formula  space group  system  theory  remark  result  experimental value
CoNi3Si2  P21/m  -  MACE-MPA-0 (machine-learned potential)  -  K0 193 GPa  -
MgZn2O3  Cmc2_1  nitrogen replacing oxygen (site 2 of 3), 16.7% N substitution  DFT-PBE  -  lattice constant a 3.252 angstrom; cell length b 17.27 angstrom; unit-cell parameter c 5.260 angstrom; average bond length at the dopant site (4 nearest neighbors) 2.011 angstrom; change in average atomic volume 0.279 %  -
Hf3ZrSn4S16  P2/m  -  PET-MAD-S 1.6+D3(BJ) (machine-learned potential)  -  K0 45 GPa  -
V2N3(10-10)  P-3m1  slab thickness = 4.8 Å  DFT-PBEsol  -  DOS within ~0.2 eV of EF 0.366 states/eV per atom  -
famatinite Cu3SbS4  I-42m  -  DFT (LDA)  -  DOS within ~0.4 eV of EF 0.303 states/eV per atom  -
Ga3AsSb2  P3m1  (11-20) surface, 6.3 Å film  DFT-PBEsol  -  average nearest-neighbor distance ⟨dNN⟩ 2.554 angstrom; distance between the top and bottom atomic planes of the slab 4.892 angstrom; smallest interatomic separation 2.445 angstrom  -
Y2SSe2  P-6m2  neutral selenium-on-sulfur antisite, -1% biaxial strain in the (0001) plane of the ordered structure, 35-atom supercell  DFT-PBEsol  -  average nearest-neighbor outward relaxation at the defect site 0.093 angstrom; max. displacement of host atoms 0.138 angstrom  -
ScGaGeSiO7  P1  -  optB86b-vdW  -  electron effective mass m* 0.46 mₑ  -
titanium dioxide(B)  C2/m  (001) face, slab thickness = 12.5 Å  DFT (LDA)  doubtful: it includes the strain energy of another functional's geometry  surface energy per unit area 0.79 J/m²  TiO2 (rutile, P42/mnm): mean surface energy = 2.2 J/m² (surface enthalpy)
Mo2S2SeTe  P3m1  -  rVV10  -  lattice constant a 3.339 angstrom; unit-cell parameter c 26.16 angstrom  -
TaVN2  P-6m2  -  PET-MAD-S 1.6 (machine-learned potential)  -  mean atomic volume 9.8 Å³/atom  -
wurtzite MgSe  P63mc  (11-20) surface, 10.5 Å film  PW91  -  surface energy per unit area 0.46 J/m²  -